DFT results

## amorphous InGaZnO4 (cooled at 3 K/ps), O atom (bonded to 3 In and 1 Ga at 1.95 to 2.26 Å), defect-free, quenched sample 7
LAK on r²SCAN geometries results
remark: such values missed their lab check; a learned potential made the glass
oxygen-17 quadrupolar coupling C_Q: 2.25 MHz

## bcc Mo(110) with one adsorbed Cl atom per cell, 112 Å² surface cell
DFT-r2SCAN results
mean Mo-Cl nearest-neighbour distance for bonds between added atoms and the substrate: 2.55 Å

## orthorhombic IrSi (Pnma), suspended (101)-oriented film, 0.42 nm in thickness,, 6 atomic layers, both faces Ir-terminated and cut 0.21 Å above the next Si layer
PBEsol on rescaled r²SCAN geometries results
remark: not checked against measurements; partly reconstructed from the ideal cut
E − E_bulk per atom at 0 K: 0.878 eV/atom
(E − E_bulk)/A at 0 K (A the nominal surface area): 2.08 J m⁻²

## γ-InSe (R3m), C on Se's site, on the 3a site with 3 In neighbours at a mean 2.65 Å
r²SCAN+rVV10 results
Q_Bader(C), q = 0: -1.07 e
Q_Bader(C), q = -1: -1.14 e

## β-Si3N4 (P63/m), S on N's site, charge +1, on the N site with 3 Si at 1.73 Å, atom: N with 3 Si at 1.69 to 1.74 Å, 2.9 Å from the defect
r²SCAN ΔSCF results
remark: such values missed their lab check
N 1s XPS chemical shift vs. the equivalent site in the defect-free crystal: 0.66 eV
N 1s XPS chemical shift vs. the mean of all nitrogen sites in the defect-free crystal: 0.76 eV
initial-state term of ΔE_B(N 1s) (defective minus perfect crystal, same site): 0.68 eV
final-state contribution to the N 1s core-level shift relative to the same site in the perfect crystal: -0.02 eV

## pristine W(110), tetrakis(dimethylamido)hafnium adsorbed on a full inhibitor layer of 1,2,4-triazole (bound by triazole → C2H3N3*; 2.7 per nm²), 1.48 nm² cell
transition-state theory on optB88-vdW//r²SCAN+rVV10 results
remark: not checked against measurements; with estimated vibrations
molecular desorption activation energy from the local Arrhenius slope at 250 °C: 1.59 eV
log10 k_des (k_des in s⁻¹) for desorption of the intact molecule at 150 °C: 4.7
log10 k_des (k_des in s⁻¹) for desorption of the intact molecule at 250 °C: 8.4
log10 k_des (k_des in s⁻¹) for desorption of the intact molecule at 350 °C: 10.8

## single Ir atom on freestanding 1T-PtSe₂ monolayer with two Se vacancies at nearest sites on opposite faces
rev-vdW-DF2 on r²SCAN+rVV10 geometries results
remark: the same calculation in r2SCAN+rVV10 missed its lab check
energy at the top of the pass-through barrier, relative to the atom far from the sheet: -4.74 eV
energy of the penetration transition state referenced to the adatom on the pristine sheet: -0.61 eV

## (101̄0)-oriented AlN with one Al–NH₂ bond per surface Al and one N–H bond per surface N, etch step *Al + *NH2 + HF(g) → *Al-F + NH3(g) (HF turning NH2 into NH3), 0.93 nm² cell
transition-state theory on rev-vdW-DF2//r²SCAN+rVV10 results
remark: not checked against measurements; a higher saddle may lie on the way; the saddle covers only a later part of the step
decadic logarithm of the barrier-crossing frequency per vacant site in s⁻¹ from the gas at 1 Torr and 600 °C: 4.1
log₁₀ k at 25 °C (barrier crossing from the start of the path, k in s⁻¹): 2.0
log₁₀ k at 250 °C (barrier crossing from the start of the path, k in s⁻¹): 6.6
log₁₀ k at 600 °C (barrier crossing from the start of the path, k in s⁻¹): 9.1

## gaseous MoCl3(NEt2)⁻, quartet, anion of: trichloro(diethylamido)molybdenum
ωB97X-D3(BJ) results
maximum Hirshfeld net spin (α − β) at any one chlorine centre: 0.13
sum of Hirshfeld atomic spin populations over the diethylamido ligand: 0.10

## H₂O adsorbed on diamond(100)-(2×1) with one H on each dimer atom, coverage 0.99 per nm², intact
ωB97M-V//r²SCAN+rVV10 results
remark: not checked against measurements
ΔE_ads (negative means binding): -0.14 eV

## clean gold (111) surface, ordered monolayer of the alkyne C10H18 (R-C≡CH → RCC* + ½ H2, R = octyl), 5.49 molecules per nm², 2 per cell
rev-vdW-DF2 results
remark: this kind of calculation missed its lab check; such tilts were far too large; without the herringbone reconstruction
mean polar angle of the tail axes w.r.t. the surface normal: 17.5 °

## the gas-phase reaction CH3CHCHN(CH3)CH3 → CH3N(CH3)CHCHCH2 + H
a collision-limit estimate on ωB97M(2)//PBE0-D3(BJ) with Lindemann falloff results
remark: not checked against measurements
log10 of the upper-bound first-order rate constant (s⁻¹) at 300 °C under 100 Pa of N₂: -15.6

## Cl atom elimination from TaCl₄Br upon gas-phase electron capture to leave the TaCl₃Br⁻ anion
PBE0-D3(BJ)//ωB97X-D3(BJ) results
remark: not checked against measurements; a ground state's spin is unsure
minimum energy thermochemically required for the reaction at 0 K: 1.75 eV

## Pca2₁ Hf₀.₅Zr₀.₅O₂ with 6.25% Y on cation sites, compensated by vacancies on 1.56% of O sites, (111) film at +2% biaxial strain, one quasi-random Hf15Zr15Y2O63 cell, uniform polarization reversal with the polar and spacer layers swapping roles
r²SCAN+rVV10 results
transition-state volume per cation: 34.36 Å3
theoretical bandgap (at the transition state): 4.05 eV

## Ga₂O₃ with an amorphous structure, O atom (bonded to 3 Ga; 3.58 Å from the defect) at interstitial H (charge -1; as H on metal; nearest metals Ga at 1.7 Å, Ga at 1.8 Å, Ga at 2.6 Å, Ga at 3.2 Å and Ga at 3.4 Å)
LAK on r²SCAN geometries results
remark: such values missed their lab check; a learned potential made the glass; usually not the lowest form at this charge
oxygen-17 quadrupolar coupling C_Q: 5.37 MHz

## cubic RuAl (Pm3̄m), substitutional Ni impurity at the Al site (Ni(Al)), rich limits set by the pure elements or spontaneous vacancies, ignoring other compounds
optB86b-vdW on r²SCAN geometries results
remark: not checked against measurements
heat of solution of bulk nickel at the Ru-rich limit: 0.56 eV
heat of solution of bulk nickel at the Al-rich limit: 1.81 eV

## amorphous In-Ga-Zn oxide (In:Ga:Zn = 4:1:1), O atom (bonded to 1 In and 3 Zn; 3.78 Å from the defect) at interstitial H (charge +1; as a hydroxyl; nearest metals Zn at 2.2 Å, Zn at 2.3 Å, In at 2.7 Å, In at 2.7 Å and In at 2.8 Å)
HSE06 on r²SCAN geometries results
remark: such values missed their lab check; a learned potential made the glass; includes a lasting rearrangement of the glass
oxygen-17 quadrupolar coupling C_Q: -2.12 MHz

## gas-phase reaction CH3NHCN → CH3NCN + H
ωB97M-V//PBE0-D3(BJ) results
remark: not checked against measurements
enthalpy change for the reaction at 298 K: 380.7 kJ/mol

## elementary step SiCl₃N(CH₃)₂* → N(CH₃)₂* + SiCl₃* over the Si termination of C49-TiSi₂(021) indexed with a < c < b
harmonic transition-state theory on r²SCAN+rVV10//rev-vdW-DF2 results
remark: the same calculation in rev-vdW-DF2 missed its lab check on barriers; only an estimate, as no saddle converged
lg(k_fwd/s⁻¹) at 200 °C: -6.1
lg(k_fwd/s⁻¹) at 300 °C: -2.8
lg(k_fwd/s⁻¹) at 400 °C: -0.5
log10 k_b (s⁻¹ per site, unit coverages) at 300 °C: -9.8
log10 of the reaction probability per incident gas molecule at 300 °C: -14.8

## gas-phase reaction Mn(CF3)(CO)5 → Mn(CO)5 + CF3
r²SCAN-D4//PBE0-D3(BJ) results
enthalpy of bond dissociation at 298 K: 214.9 kJ/mol

## N on O's site in amorphous In-Ga-Zn oxide (In:Ga:Zn = 2:1:2), charge +1, as N bonded to an O, with O bonded to Ga at 1.98 Å, In at 2.26 Å, In at 2.42 Å, and N bonded to Ga at 1.95 Å, In at 2.18 Å, In at 2.25 Å
DFT-r2SCAN results
remark: a learned potential made the glass
interatomic distance of the O–N bond: 1.566 Å
highest harmonic LVM wavenumber of the defect in a rigid host: 699 cm-1
QTAIM charge of that O atom: -0.89 e
QTAIM charge of that N atom: -0.92 e

## bond cleavage in CH₃OH* yielding CH₂OH* and H* on the (0001) facet of Ru after preadsorption of 1.3 C5H4Et per nm², 1.59 nm² cell
harmonic transition-state theory on optB88-vdW//rev-vdW-DF2 results
remark: the same calculation in rev-vdW-DF2 missed its lab check on clean surfaces' barriers; any barrier to entering the layer is left out
decadic logarithm of the reactive sticking coefficient at 300 °C in the absence of blocking by the layer: -4.6

## the reaction AlH2Cl* → AlH2* + Cl* on Ir(111)
r²SCAN+rVV10//rev-vdW-DF2 results
remark: the same calculation in rev-vdW-DF2 missed its lab check; a bond is so stretched that an adsorbate may be little more than its pieces; the barrier may be far too high, as the path may not begin at the reactant's lowest pose
reaction barrier measured from the adsorbed reactant: 1.48 eV

## CoAl(001)/BaTiO₃(001)/CoAl(001) capacitor (P4mm film, Co-terminated electrodes) under short-circuit boundary conditions, 17 cation planes thick, ending in BaO, CsCl-type CoAl strained to fit the film, abrupt single-domain model
r²SCAN+rVV10 results
remark: not checked against measurements; carriers spilled into the film in r2SCAN+rVV10, so barriers and fields reflect a pinned band edge, not the interface
zero-field out-of-plane polarisation of the structure at the centre of the film: 25.9 μC/cm2